DFT results

The perfect dislocation of pure screw character in AlP in F-43m (Burgers vector 1/2⟨110⟩, line along ⟨110⟩, core structure: glide set, reconstructed with a double period, dipole array with cores 19 Å apart) was studied in dielectric-dependent r²SCAN hybrid on r²SCAN geometries (remark: the same calculation in r2SCAN missed its lab check), where its core energy above that of the lowest structure in r2SCAN equals 0.042 eV/Å. The basal 90° Shockley partial in SiC in P63mc (4H polytype, Burgers vector 1/3⟨1-100⟩, line along ⟨11-20⟩, glide plane (0001), core structure: glide set, with the single-period reconstruction, dipole array with cores 19 Å apart) was studied in dielectric-dependent r²SCAN hybrid on r²SCAN geometries (remark: the same calculation in r2SCAN missed its lab check), where its core energy above that of the lowest structure in r2SCAN (mean of the C and Si cores) equals 0.077 eV/Å. The Shockley partial of 90° character in AlAs in F-43m (Burgers vector 1/6⟨112⟩, line along ⟨110⟩, glide plane (111), core structure: glide set, with the single-period reconstruction, dipole array with cores 20 Å apart) was studied in dielectric-dependent r²SCAN hybrid on r²SCAN geometries (remark: the same calculation in r2SCAN missed its lab check; the cell has little or no gap, so it may not be converged; an electronic state is unsure), where its core energy above that of the lowest structure in r2SCAN (mean of the Al and As cores) equals 0.048 eV/Å. Within DFT (r2SCAN), the perfect 60° dislocation in ZnS in F-43m (Burgers vector 1/2⟨110⟩, line along ⟨110⟩, glide plane (111), core structure: glide set, with a 5/7 ring and a single period, dipole array with cores 19 Å apart) (remark: this method missed its lab check; depends a little on where the elastic correction puts the line; the structures' cores lie at unlike spacings) is found to have a core energy above that of the lowest structure in r2SCAN (mean of the S and Zn cores) of 0.105 eV/Å. The vacancy Frank partial in GaP in F-43m (Burgers vector 1/3⟨111⟩, line along ⟨110⟩, fault plane (111), core structure: 5/7 ring, with every atom fourfold, dipole array with cores 16 Å apart) was studied in DFT (r2SCAN) (remark: this method missed its lab check; the cell has little or no gap, so it may not be converged; the structures' cores lie at unlike spacings), where its core energy above that of the lowest structure in r2SCAN (mean of the Ga and P cores) equals 0.176 eV/Å. The perfect dislocation of pure screw character in BAs in F-43m (Burgers vector 1/2⟨110⟩, line along ⟨110⟩, core structure: shuffle set, in the middle of a six-membered ring, dipole array with cores 17 Å apart) was studied in DFT (r2SCAN) (remark: this method missed its lab check; the lowest core is split in two, so its energy depends on the cell), where its core energy above that of the lowest structure in r2SCAN equals 0.364 eV/Å. Within HSE06 on r²SCAN geometries, the perfect screw dislocation in GaAs in F-43m (Burgers vector 1/2⟨110⟩, line along ⟨110⟩, core structure: shuffle set, in the middle of a six-membered ring, dipole array with cores 20 Å apart) (remark: the same calculation in r2SCAN missed its lab check) is found to have a core energy above that of the lowest structure in r2SCAN of 0.040 eV/Å. Within HSE06 on r²SCAN geometries, the Shockley partial of 30° character in BN in F-43m (Burgers vector 1/6⟨112⟩, line along ⟨110⟩, glide plane (111), core structure: shuffle set, without the glide set's core column, dipole array with cores 12 Å apart) (remark: the same calculation in r2SCAN missed its lab check) is found to have a core energy above that of the lowest structure in r2SCAN (mean of the B and N cores) of 0.981 eV/Å. Within DFT (r2SCAN), the Shockley partial of 30° character in CdTe in F-43m (Burgers vector 1/6⟨112⟩, line along ⟨110⟩, glide plane (111), core structure: glide set, unreconstructed, dipole array with cores 22 Å apart) (remark: this method missed its lab check) is found to have a core energy above that of the lowest structure in r2SCAN (mean of the Cd and Te cores) of 0.002 eV/Å. Within HSE06 on r²SCAN geometries, the Frank partial of vacancy type in Ge in Fd-3m (Burgers vector 1/3⟨111⟩, line along ⟨110⟩, fault plane (111), core structure: 5/7 ring, with every atom fourfold, dipole array with cores 17 Å apart) (remark: the same calculation in r2SCAN missed its lab check; the cell has little or no gap, so it may not be converged; the structures' cores lie at unlike spacings) is found to have a core energy above that of the lowest structure in r2SCAN of 0.055 eV/Å. The perfect screw dislocation in InAs in F-43m (Burgers vector 1/2⟨110⟩, line along ⟨110⟩, core structure: shuffle set, in the middle of a six-membered ring, dipole array with cores 21 Å apart) was studied in LAK on r²SCAN geometries (remark: the same calculation in r2SCAN missed its lab check; the cell has little or no gap, so it may not be converged; the lowest core is split in two, so its energy depends on the cell), where its core energy above that of the lowest structure in r2SCAN equals 0.016 eV/Å. The Shockley partial of 90° character in ZnSe in F-43m (Burgers vector 1/6⟨112⟩, line along ⟨110⟩, glide plane (111), core structure: glide set, unreconstructed, dipole array with cores 19 Å apart) was studied in DFT (r2SCAN) (remark: this method missed its lab check; the structures' cores lie at unlike spacings), where its core energy above that of the lowest structure in r2SCAN (mean of the Se and Zn cores) equals 0.004 eV/Å. The Shockley partial of 90° character in C in Fd-3m (Burgers vector 1/6⟨112⟩, line along ⟨110⟩, glide plane (111), core structure: glide set, with the single-period reconstruction, dipole array with cores 12 Å apart) was studied in HSE06 on r²SCAN geometries (remark: the same calculation in r2SCAN missed its lab check), where its core energy above that of the lowest structure in r2SCAN equals 0.228 eV/Å.